Computed values

| Compound | Symmetry | Theory | Remark | Energy of mixing from Cs2PbSnBr6 and Cs2PbSnI6 in the P4/mmm structure [meV/atom] |
|---|---|---|---|---|
| orthorhombic SnPbCs₂IBr₅ | Pmmm | SevenNet-l3i5 (machine-learned potential) | doubtful: the cell and its end members may not have kept one structure | 10.24 |